First-principles data

B3LYP predicts that the neutral v_Ga defect (site 1 of 7) in Ga₇AlN₅P₃ [Pm, No. 6] (supercell of 32 atoms) (remark: doubtful: the moment doesn't fit the electron count, so bands are partly filled on this k-mesh) has a calculated energy of the lowest unoccupied state relative to the highest occupied state of 0.000 eV, a total magnetic moment per cell of 0.750 Bohr magnetons and a maximum atom-resolved spin moment of 0.392 Bohr magnetons. GAM predicts that the neutral Ni_Ga defect in Zr₂PdNiCu₂Ga₂ [P4̄m2, No. 115] (supercell of 32 atoms) has an electronic density of states near the Fermi level (within about 0.4 eV) of 0.481 states/eV per atom.